Calculated properties

HISS+SOC gives inverse perovskite Sr3PbO (+1% biaxial strain in the (110) plane) (remark: doubtful: the gap is so narrow that the bands may be crossed or inverted) a calculated bandgap of 0.10 eV.